We ran r2SCAN meta-GGA on a (11-20)-oriented kappa-W4Hf9B surface and found that its work function is 3.4 eV.
When the (110) surface of Sr3Ru4Ge4 (I-43m) is calculated with r2SCAN meta-GGA, the work function is 2.7 eV.
When the (211) surface of PtPb2 (I4/mcm) is calculated with r2SCAN+rVV10, the work function is 4.1 eV.
When a (22-43)-oriented HgTi11B24 surface (R-3m) is calculated with r2SCAN meta-GGA, the work function is 4.5 eV.
We ran r2SCAN meta-GGA on a (130)-oriented Al4NiBa surface (Cmcm) (spin polarisation off) and found that its work function is 3.2 eV.
When a (111)-oriented orthorhombic Mo2C surface is calculated with r2SCAN meta-GGA, the work function is 3.9 eV. In experiments on Mo2C (phase not stated), the work function is 4.74 eV.
When a (010)-oriented ScGeSe3 surface (Cmc21) is calculated with r2SCAN+D4, the work function is 5.7 eV.
We ran r2SCAN+rVV10 on a (101)-oriented AgHf2 surface (I4/mcm) and found that its work function is 4.0 eV.